Task: estimate the PBE+D3 result for Na3ClI2 (P-3m1) (+3% biaxial strain in the (0001) plane).
Answer: volume 30 Å³ per atom

Task: estimate the vdW-DF-cx result for Ba2OCl2 (Ibam) (remark: without LO-TO splitting).
Answer: highest zone-center phonon frequency 433 cm⁻¹

Q: What does MACE-MPA-0 (machine-learned potential) give for Ti2CSi (R-3m) (-0.75% (10-10) biaxial strain)?
A: The energy relative to the unstrained cell is 1.145 meV/atom and the mean in-plane stress, positive in tension is -1.878 GPa.

Q: What does DFT-PBEsol give for Fe3Mn (R-3m) (-1% (11-20) biaxial strain)?
A: The density of states within about 0.2 eV of the Fermi level is 1.139 states/eV per atom, the mean Fermi velocity is 2.802 10⁵ m/s, the spin polarisation near the Fermi level is 47.03 %, the largest spin moment on one atom is 2.024 μB and the mean in-plane stress, positive in tension is -4.948 GPa.

Task: estimate the BLYP+D3(BJ) result for ZnCdMg2Se4 (P3m1).
Answer: volume 26 Å³ per atom

Q: What does PBE+D3(BJ) give for V2SeTe3 (P3m1)?
A: The formation energy is -0.4 eV per atom.

Q: What does DFT-r2SCAN give for LaRhIn (P-62m)?
A: The volume is 23 Å³ per atom.

Q: What does DFT-r2SCAN give for ZrSiC2 (P3m1) (+0.8% (0001) biaxial strain)?
A: The mean electronic relative permittivity is 12.58 and the long-wavelength refractive index (mean over directions) is 3.547.

As measured, unstrained NaAlO2 (Pna21) has a refractive index of 1.566 (at 589 nm).
Q: What does DFT-PBE give for alpha-sodium aluminate (uniaxially strained by +1% along [1-100], zero transverse strain)?
A: The lowest optical phonon at the zone centre (negative if imaginary) is 185.8 cm⁻¹, the mean electronic relative permittivity is 2.983 and the long-wavelength refractive index (mean over directions) is 1.727.

Task: estimate the GW (G0W0@PBEsol) result for Si5Ge3 (P-43m) (-1.5% strain applied along the [110] axis).
Answer: calculated band gap 0.7 eV

Q: What does DFT-PBEsol give for a 2D slab of arsenic trisulfide (uniaxial ΔL/L0 = +1% along the in-plane direction orthogonal to a shortest lattice vector)?
A: The energy relative to the unstrained cell is 0.072 meV/atom and the uniaxial stress, positive in tension is 0.062 N/m.

Task: estimate the DFT (LDA) result for Al3In2As5 (R3m) (+3% (0001) biaxial strain).
Answer: mean electron effective mass 0.04 electron masses